Simulation summary

DFT (r2SCAN) run on Ba-Au-Ag-Ga compound BaAu2AgGa (I-4m2), neutral Au vacancy defect, 25 atoms per supercell finished: density of states within about 0.4 eV of the Fermi energy = 0.442 states/eV per atom
DFT (r2SCAN) run on BaIr (P63/mmc) (remark: doubtful) finished: density of states within about 0.4 eV of the Fermi energy = 0.553 states/eV per atom
DFT (PBEsol) run on Nb2Mo2O9N (P1), middle dopant pair finished: density of states within about 0.4 eV of the Fermi energy = 0.203 states/eV per atom, pairwise interaction energy ΔE_int (positive = repulsive) = -0.913 eV
DFT (r2SCAN) run on V3B2 (P4/mbm) finished: density of states within about 0.4 eV of the Fermi energy = 0.362 states/eV per atom
BEEF-vdW run on Ta2W3S9Se (R3m), neutral W vacancy (site 3 of 3), 45-atom cell finished: density of states within about 0.4 eV of the Fermi energy = 0.343 states/eV per atom
OFR2 run on Sc-Cu-Al compound ScCu2Al3 (P6/mmm), neutral Cu vacancy defect, 36 atoms per supercell finished: density of states within about 0.4 eV of the Fermi energy = 0.306 states/eV per atom
hybrid DFT (HSE06) run on zirconium rhodium silicide (Zr2Rh3Si) (R-3m) finished: density of states within about 0.4 eV of the Fermi energy = 0.447 states/eV per atom
HSE03 run on Ga4Al4N5As3 (Cm), neutral antisite Ga on the As sublattice (next to 4 Ga), 32 atoms per supercell finished: density of states within about 0.4 eV of the Fermi energy = 0.083 states/eV per atom
DFT (PBEsol) run on La-Ag-Ga compound LaAgGa6 (P4/mmm), neutral La vacancy defect, 32 atoms per supercell finished: density of states within about 0.4 eV of the Fermi energy = 0.314 states/eV per atom
DFT (r2SCAN) run on Co-Cu compound Co3Cu4 (R3m), Au dopant on a Cu site (site 3 of 4), dopant: Au, 25% finished: density of states within about 0.4 eV of the Fermi energy = 0.577 states/eV per atom, near-EF spin polarization = -53.32 %, net μ_spin per cell = 5.449 Bohr magnetons, largest atomic spin magnetic moment = 1.934 Bohr magnetons
DFT (PBEsol) run on V3Mo2Ru (P4/mmm), Ni substituting for Ru, 1 in 4 finished: density of states within about 0.4 eV of the Fermi energy = 0.821 states/eV per atom
DFT (PBEsol) run on Ba3Zn2Sn2 (C2/m), neutral Sn interstitial, 28-atom cell finished: density of states within about 0.4 eV of the Fermi energy = 0.633 states/eV per atom